First-principles data

* MnFe4C3 (Cmcm, #63): DFT-r2SCAN K0 177 GPa
* Ca8Ti5Re3O24 (P-1, #2): r2SCAN+U maximum magnetic moment on an individual atom 1.28 Bohr magnetons, saturation magnetic polarisation Js 0.00 T, min(E_non-FM) − EFM -65 meV per magnetic atom
* MgB12H9 (Cm), (10-1) surface: DFT-r2SCAN (remark: may be polar) surface energy 0.60 J m⁻²
* Ni2SiO5 (C2): r2SCAN+U average volume per atom 12.3 Å3/atom
* In2HfGeTe6 (P3): r2SCAN+rVV10 mass per unit volume 6.48 g/cm^3, decomposition energy ΔEd (compound minus competing phases) 68 meV/atom, cohesion energy 3.56 eV atom⁻¹
* Zr3Os3Si2B (10-12) (P-62m, #189): DFT-r2SCAN surface energy 2.49 J m⁻²
* Mn3Al5 (I4/mmm, #139): DFT-r2SCAN mass per unit volume 4.42 g/cm^3, decomposition energy ΔEd (compound minus competing phases) -10 meV/atom, cohesion energy 3.74 eV atom⁻¹, electronic density of states at the Fermi level N(EF) 0.29 per eV per atom
* K2Na3B3 (P-4m2, #115): DFT-r2SCAN net spin moment 0.00 μ_B/atom
* Zn3Si7P6 (I-43m): LAK mass per unit volume 3.04 g/cm^3, decomposition energy ΔEd (compound minus competing phases) 14 meV/atom
* Mn4RhAl (1 1 5) (Amm2, #38): DFT-r2SCAN surface energy 1.86 J m⁻²
* Mn2Ga6P (Pmm2): DFT-r2SCAN formation enthalpy -0.15 eV atom⁻¹
* SrRh2Se4 (Pmmn, #59): DFT-r2SCAN average volume per atom 24.2 Å3/atom
* Ba2MoN2 (Ibam, #72): DFT-r2SCAN (remark: the magnetic order is undecided) maximum magnetic moment on an individual atom 0.03 Bohr magnetons, saturation magnetic polarisation Js 0.04 T, abs((N_↑ − N_↓)/(N_↑ + N_↓)) at EF 6 %
* Sc2GaO4 (P-3, #147): DFT-r2SCAN average volume per atom 12.1 Å3/atom
* Ca2SnPF3 (P4/nmm): DFT-r2SCAN formation enthalpy -2.80 eV atom⁻¹
* BeNiCr2O5 (Pbam): DFT-r2SCAN average volume per atom 9.4 Å3/atom